Compound; Case; Functional; Remark; Net spin moment [μB]
one O atom on free-standing graphene with a single C vacancy whose 3 rim atoms are replaced by N; at the transition state for passing through; rev-vdW-DF2 on r2SCAN+rVV10 geometries; bonds of the sheet break open; 0.89